formula	symmetry	system	method	remark	result
densified SiO2 glass	-	reaction Si-O + HCl → Si-Cl + H-O of one molecule with one Si-O bond, one bond chosen as representative, 1.62 Å long, coordination 4 O at the attacked Si and 2 Si at the leaving O, angle at that O 137°	PBE0-D3(BJ) on r2SCAN+rVV10 geometries	the glass is a bond-switching model; the highest of 2 saddles	calculated transition-state band gap at Γ 6.98 eV
aqueous-phase HCl attack cleaving the Hf–N linkage of the HfF3-NHHf(OH)3 cluster representing an oxidized hafnium nitride surface	-	explicit solvation by 3 extra waters, 1 molar etchant in preassociated form, bond from metal to entering group formed first	LC-ωPBE-D3(BJ)/SMD//B3LYP-D4	this method missed its lab check; the change with temperature is unreliable; the metal has fewer neighbors than in many solids, so may react far more easily than its film; the metal may hold too few waters; ωB97M-V's barriers on metals are below measured ones; forms with a further bridge, which can be much lower, were left out	log10 k (Eyring, per bond, k in s⁻¹, 80 °C, 1 M preassociated etchant) 2.5
amorphous 1:3:6 indium-gallium-zinc oxide	-	Ga atom (neighbours O at 1.85, 1.89, 1.89 and 1.91 Å; nearest metal Ga at 2.95 Å), pristine structure from quench run 6	r2SCAN ΔSCF	not checked against measurements; a learned potential made the glass	Ga 2p chemical shift in binding energy, referenced to the average of all Ga sites in the defect-free film 0.38 eV
Si2N2O	Cmc21	Ni on Si's site, charge -1, spin 3/2, about C1 symmetry, nucleus: O with 1 Si at 1.59 Å and 1 Ni at 1.78 Å, 1.78 Å from the atom with the most spin	HSE06	-	smallest-magnitude principal value of the ¹⁷O hyperfine tensor -18.9 MHz; ¹⁷O principal hyperfine coupling constant (middle by magnitude) -22.4 MHz; principal component of A(¹⁷O) with the largest absolute value -36.0 MHz; core correction A_1c to the ¹⁷O Fermi-contact hyperfine coupling 8.96 MHz
zinc-blende GaP	F-43m	Hf on Ga's site, in its lowest form at each charge	r2SCAN	not checked against measurements	elastic dipole P at charge -1, Fermi level at the valence band maximum, with P_ij = P δ_ij (positive for expansion of the host) 5.7 eV
AB thermal ALD cycle for Cu on Cu(111) with A = Cu(P(CH3)3)Cp and B = O3	-	doses: 10 Pa for 2 s then 100 Pa for 10 s, with 5 s purges	a mean-field microkinetic model on RPBE//rev-vdW-DF2 (worse than guessing on published processes)	this model missed its lab check; the growth of metal is probably false, as such processes give oxides; the precursor already loosens a ligand as it lands; the model has no sink for the precursor's carbon, so any that stays limits growth; saturation is unsure, as dense layers rebuild the surface; no growth of Cu, with solid Cu2O favoured; that may be false, as this functional puts deposition too far uphill	net areal density of Cu atoms added per cycle at 300 °C 0.0094 atoms/nm²
a single Rh adatom on Ni(100)	-	-	transition-state theory on r2SCAN+rVV10 with RPBE's prefactor	this method missed its lab check on barriers	single-path hopping rate in the most favorable direction at 25 °C 0.0018 s⁻¹; single-path hopping rate in the most favorable direction at 100 °C 2.1 s⁻¹; single-path hopping rate in the most favorable direction at 250 °C 6300 s⁻¹; single-path hopping rate in the most favorable direction at 400 °C 540000 s⁻¹
a-InGaO (In:Ga = 2:1)	-	O atom (bonded to 4 In at 2.07 to 2.39 Å), pristine structure from quench run 8	HSE06 on r2SCAN geometries	such values missed their lab check; a learned potential made the glass	¹⁷O NMR quadrupolar coupling parameter C_Q 1.07 MHz
GaN in the flat-layer P6_3/mmc-type hexagonal structure (planarity imposed), with Mg on 8.33% and Ti on 8.33% of cation sites	-	epitaxially strained to the (0001) plane of the wurtzite phase at -2% biaxial strain, single Ga40Mg4Ti4N48 SQS	r2SCAN+rVV10	-	effective coordination of Ga atoms 3.1; mean bond length at Ga sites 1.822 Å; effective coordination of Mg atoms 3.4; mean bond length at Mg sites 1.932 Å; effective coordination of Ti atoms 3.5; mean bond length at Ti sites 1.861 Å
sublimation 1/2 La2(C2H12B2N)6(s) → LaB6C6H36N3(g) (C2H12B2N has SMILES [BH3-][N+]([BH3-])(C)C)	-	molecular crystal, space group Pna21, 4 formula units per primitive cell, hypothetical packing copied from the Y analogue	r2SCAN-D4//rev-vdW-DF2	the same calculation in rev-vdW-DF2 missed its lab check on differences between like compounds	vibrationless sublimation energy Δ_subE at 0 K 110.7 kJ mol⁻¹; approximate solid-to-gas enthalpy change at 298 K (static energy change − 2RT) 105.8 kJ mol⁻¹
heavily molybdenum-doped ZnO (P63mc, 6.25% of the zinc replaced, 2.6×10²¹ dopant atoms/cm³)	-	neutral dopants in periodic images, cell of undoped host at r2SCAN, C_s, no SOC	LAK on r2SCAN geometries	not checked against measurements; another form is close in energy, and other methods may prefer it	ratio of doped to pristine band group velocity at the Fermi level, with supercell folding corrected for 0.84; Fermi-surface spectral weight of the unfolded band 80 %; Mo character of the band at the Fermi surface 13 %; projected weight of the undoped band on the atom to be replaced, at the Fermi surface 2.7 %
the intermediate in the aqueous cleavage of the Si-Br bond of Si(SiH3)3-Br (a cluster model of silicon after a halogen's etch) by acid hydrolysis with H3O⁺	-	1 further explicit water, etchant at 1 mol/L, associative path; at this point: adduct	B3LYP-D4/C-PCM	-	Si–Br_LG distance (LG: leaving group) 2.696 Å; Si–O distance to the incoming group 2.055 Å; new bond–leaving group bond angle 178 degrees